| formula | space group | system | method | remark | net spin moment of the cell [μB] | largest spin moment on one atom [μB] |
|---|---|---|---|---|---|---|
| InGaAl4P6 | P3m1 | neutral Al-site vacancy (V_Al) (site 4 of 4), calculated in a cell of 48 atoms | DFT-LDA | doubtful: the moment doesn't fit the electron count, so bands are partly filled on this k-mesh | 1.2 | 0.533 |
| stannite Cu2ZnGeS4 | I-42m | Si substituting for Zn, 1 in 4 | r²SCAN+rVV10 | doubtful | 0.380 | 0.035 |